First-principles data

Q: What does WC give for CrB in Cmcm (uniaxial [010] strain of +2%, laterally clamped)?
A: The calculated band gap is 0.00 eV.
Measurements on unstrained CrB (orthorhombic, Bf type, Cmcm) find a band gap of 0 eV (metallic, no gap).

Task: estimate the DFT (r2SCAN) result for Nb2O5 in Pmmn.
Answer: calculated band gap 2.70 eV
Experiment gives Nb2O5 (phase not stated) a band gap of 3.48 eV.

Task: estimate the HSE06@PBE result for GaAl5Sb6 in Pm.
Answer: calculated band gap 1.48 eV

Q: What does DFT (r2SCAN) give for AgPd2Sb in R-3m (at 4.5 GPa)?
A: The calculated band gap is 0.00 eV.

Q: What does PBE+U give for TiPO4 in Cmcm?
A: The calculated band gap is 0.00 eV.

Q: What does PBE0 give for anatase HfO2?
A: The calculated band gap is 6.87 eV.
Experiment gives HfO2 (amorphous) a band gap of 5.7 eV (electron energy loss spectroscopy).

Q: What does DFT (r2SCAN) give for a sheet of SnO?
A: The calculated band gap is 3.42 eV.

Task: estimate the DFT-PBE result for TaNb2C3 in I4/mmm (keeping the TaNb2N3 lattice).
Answer: calculated band gap 0.00 eV

Task: estimate the DFT-PBE result for FeCoNi in Imm2 (+2% [100] uniaxial strain).
Answer: calculated band gap 0.00 eV

Q: What does GW (G₀W₀@PBE) give for rhombohedral CsGeBr3 (-1% equibiaxial strain in (0001))?
A: The calculated band gap is 2.62 eV.

Task: estimate the DFT (r2SCAN) result for Ti2NbCN2 in P-3m1 (under biaxial strain of -4.5% in the (0001) plane, other dimensions fixed).
Answer: calculated band gap 0.00 eV

Q: What does PBE+D3 give for cubic antiperovskite Ca3NP?
A: The calculated band gap is 0.77 eV.